adsorbed Al monomer at a type-B step (triangular microfacet) on Pd(111) by GGA-PBEsol (remark: the same calculation in r2SCAN+rVV10 missed its lab check on metal adatoms; the adatom is metastable, as it's lower once it enters or rearranges the surface; the program warned about an electronic state) → E_ads at the step foot (vs. free atom, negative = bound) -5.992 eV
a single Ta adatom at a B step (with a triangular microfacet) of Ru(0001) by RPBE (remark: the same calculation in r2SCAN+rVV10 missed its lab check on metal adatoms) → E_ads at the step foot (vs. free atom, negative = bound) -7.656 eV
adsorbed Ni monomer at a type-B step (triangular microfacet) on Hf(0001) by RPBE (remark: the same calculation in r2SCAN+rVV10 missed its lab check on metal adatoms; the program warned about an electronic state) → E_ads at the step foot (vs. free atom, negative = bound) -4.921 eV
single Cr adatom at a close-packed step on the Pt(100) surface by RPBE (remark: the same calculation in r2SCAN+rVV10 missed its lab check on metal adatoms) → E_ads at the step foot (vs. free atom, negative = bound) -3.953 eV
lone aluminum adatom at a B step on Al(111) whose edge has silver in every second site by GGA-PBEsol (remark: the same calculation in r2SCAN+rVV10 missed its lab check on metal adatoms; the adatom is metastable, as it's lower once it enters or rearranges the surface; the added element's arrangement is assumed) → E_ads at the step foot (vs. free atom, negative = bound) -3.480 eV
a single Fe adatom at an A step (with a square microfacet) of Os(0001) by GGA-PBEsol (remark: the same calculation in r2SCAN+rVV10 missed its lab check on metal adatoms) → E_ads at the step foot (vs. free atom, negative = bound) -6.144 eV
a single Fe adatom at an A step (with a square microfacet) of Zn(0001) by r2SCAN+rVV10 (remark: this method missed its lab check on metal adatoms; the adatom is metastable, as it's lower once it enters or rearranges the surface) → E_ads at the step foot (vs. free atom, negative = bound) -3.341 eV
single Zr adatom at a close-packed step on the Ni(100) surface by RPBE (remark: the same calculation in r2SCAN+rVV10 missed its lab check on metal adatoms; the adatom is metastable, as it's lower once it enters or rearranges the surface) → E_ads at the step foot (vs. free atom, negative = bound) -6.805 eV
single Au adatom at a close-packed step on the Ta(110) surface by RPBE (remark: the same calculation in r2SCAN+rVV10 missed its lab check on metal adatoms) → E_ads at the step foot (vs. free atom, negative = bound) -3.804 eV
single iron adatom at an A-type step, with its square microfacet, on Re(0001) by GGA-PBEsol (remark: the same calculation in r2SCAN+rVV10 missed its lab check on metal adatoms) → E_ads at the step foot (vs. free atom, negative = bound) -5.845 eV
a single Mn adatom at a close-packed step of V(110) by r2SCAN+rVV10 (remark: this method missed its lab check on metal adatoms; functionals disagree on its spin) → E_ads at the step foot (vs. free atom, negative = bound) -3.654 eV
a single Bi adatom at a close-packed step of Rh(100) by GGA-PBEsol (remark: the same calculation in r2SCAN+rVV10 missed its lab check on metal adatoms) → E_ads at the step foot (vs. free atom, negative = bound) -5.570 eV
single Co adatom at a close-packed step on the Mo(110) surface by r2SCAN+rVV10 (remark: this method missed its lab check on metal adatoms; functionals disagree on its spin; the slab's magnetism may be an artefact) → E_ads at the step foot (vs. free atom, negative = bound) -4.737 eV